DFT results

With r²SCAN, we obtain for an O atom (bonded to 1 In, 1 Ga and 1 Zn; 3.82 Å from the defect) at interstitial H (charge +1; as a hydroxyl; nearest metals Ga at 2.4 Å, Zn at 2.7 Å, Zn at 2.9 Å, Zn at 2.9 Å and Ga at 3.1 Å) in low-density a-InGaZnO₄ model with ρ = 5.24 g·cm⁻³ (remark: such values missed their lab check; a learned potential made the glass) a quadrupole coupling C_Q of ¹⁷O of 5.47 MHz and a field-gradient asymmetry η of 0.47.